According to r2SCAN+rVV10, a 3-atom Sn cluster on bare θ-TaN(0001), ending in Ta (lowest form found, unreacted with the surface) (remark: this method missed its lab check; the program warned about an electronic state; the slab's magnetism may be an artefact; a cluster changed between flat and heaped in this method) has an average adatom–adatom binding energy per atom of the cluster, isolated-adatom reference (positive = attractive) of 0.18 eV, an E_detach (one atom to an isolated adatom) of 0.24 eV and a mean adsorption energy per atom relative to free atoms (positive = exothermic) of 4.92 eV.
At the ωB97M-V//ωB97X-D3(BJ) level, the gas-phase dissociative electron attachment e⁻ + GaMe2(SiMe3) → GaMe2⁻ + SiMe3 (remark: not checked against measurements) shows a thermochemical threshold Eth(0 K) of 2.00 eV.